r²SCAN+U+rVV10 predicts that Rb3Mn2F7 (I4/mmm) has a volume of 16 Å³/atom.
r²SCAN predicts that TiCu4Zn (F-43m) has a bulk modulus of 151 GPa.
r²SCAN gives UCoNi (Imma) a largest atomic moment of 1.10 μB and a size of the spin polarisation at Fermi level of 33 %.
GGA-PBE gives CePt2Be4 (P42/mnm) an energy of formation of -0.5 eV/atom.